Calculated properties

tetragonal ScZrZn2 [P4/mmm, No. 123], (110) surface plane, film thickness 9.2 Å / HSE (remark: doubtful: it includes the strain energy of another functional's geometry) / surface energy 1.57 J m⁻²